DFT results

With RPBE//r2SCAN+rVV10, we obtain for the reaction Ti(NMe2)4 → Ti(NMe2)3* + NMe2* (dissociative adsorption) on bare Ir(111) (1.02 nm² cell) (remark: r2SCAN+rVV10 missed its lab check on barriers; crowded by its periodic images; the saddle may be that of another motion) a transition-state energy relative to the adsorbed state of 0.22 eV, an apparent barrier referenced to separated reactants of 0.93 eV, an activation energy of the reverse reaction of 0.44 eV and an E_a,overall (largest energy increase from any state to a later one) of 0.93 eV.
With RPBE//r2SCAN+rVV10, we obtain for the reaction PH2* → PH* + H* (decomposition of an adsorbed fragment; the group's H moves to a surface Ge atom that is two bonds from its site, and its P atom bonds to a surface Ge atom that is two bonds from its site) at the two atoms of one dimer (Ge-PH2 and Ge-H) on otherwise clean Ge(001)-2×1 under −3.0% in-plane strain (2.41 nm² cell) (remark: r2SCAN+rVV10 missed its lab check on barriers; may be too high, as neighbouring dimers tilt alike at a saddle) a reaction barrier of 1.19 eV and an activation energy of the reverse reaction of 0.68 eV.
Calculations on the etch step *WOF + *F → WOF2(g) (the W is an adatom, and takes F from the terrace) on W(110) with 0.9 F per nm² on its terrace (1.13 nm² cell) with r2SCAN+rVV10 (remark: not checked against measurements; a higher saddle may lie on the way) yield an activation energy E_a of 0.57 eV and an E_a,rev (from the adsorbed products) of 0.20 eV.
With ωB97M-V//r2SCAN+rVV10, we obtain for the ligand transfer O* + WOF4 → O-WOF3* + F*, which hands F to a top Zn atom (originally bonded to 3 O) on bare wurtzite ZnO(10-10) (1.34 nm² cell) (remark: not checked against measurements; a higher saddle may lie on the way) a ΔE‡ relative to the adsorbed state of 0.52 eV, an energy of the TS referenced to the separated reactants of -2.05 eV and an activation energy of the reverse reaction of 0.22 eV.
With HSE06-D3(BJ)//r2SCAN+rVV10, we obtain for the etch step (*N)2(*NH)SiBr + HF(g) + H2O(g) → (*N)2SiBrF···*NH2 + H2O(g) (HF adding across the Si-N back bond (to *NH), with H2O as the proton's relay) on (0001) face of beta-Si3N4 carrying 6.0 NH2 and 6.0 NH groups per square nanometer (1.50 nm² cell) (remark: r2SCAN+rVV10 missed its lab check on barriers; a proton is already shared or passed in the adsorbed state) an intrinsic activation barrier (referenced to the adsorbed reactants) of 1.84 eV.
Calculations on the reaction Al(CH3)3(g) + H* → Al(CH3)2* + CH4(g) (exchange with a surface group; the molecule's C atom bonds to the surface group's H atom, and the rest of the molecule stays on the surface) at a surface In atom on H-covered InN(0001) (H on three top atoms in four, 1.30 nm² cell) with HSE06-D3(BJ)//r2SCAN+rVV10 (remark: not checked against measurements; a carrier lies partly on the slab's underside; the barrier may be largely the molecule's release from another site) yield a transition-state energy relative to the adsorbed state of 1.26 eV and an apparent barrier referenced to separated reactants of -0.07 eV.
Calculations on the reaction CH2* → CH* + H* (decomposition of an adsorbed fragment; the group's H moves to a surface Ge atom that is bonded to its site) bridging neighbouring atoms of two dimers in one row (Si and Si) on otherwise clean Si0.5Ge0.5(001)-2×1, strained to the lattice of Si (−2.0%) (2.36 nm² cell) with HSE06-D3(BJ)//r2SCAN+rVV10 (remark: r2SCAN+rVV10 missed its lab check on barriers; a state with two lone dangling bonds may have a lower, spin-polarized form; one random arrangement of the alloy; other bonds change too; the path was followed in a higher electronic state) yield a reaction barrier of 2.49 eV.
With r2SCAN+rVV10, we obtain for the reaction Cl* + SiH3* → SiH3Cl (ligand's removal by a reducing agent's fragment; following SiH3Cl → SiH3* + Cl*; the grafted Si is bonded to four Ta of the surface) on bare Ta(110) (1.23 nm² cell) (remark: not checked against measurements; no saddle was found) a reaction barrier of 4.18 eV.